Computed values

compound; symmetry; system; functional; result
monoclinic Ir2Co5Ni; C2/m; under uniaxial strain of +1.6% in the [100] direction; PBEsol; "largest Ir–ligand distance in the first coordination shell 2.554 Å; mean lateral strain ε_lat -0.373 %"
orthorhombic Ga3AsSb2; Imm2; under uniaxial strain of -2.4% in the [100] direction; PBE; theoretical electronic band gap 0.0 eV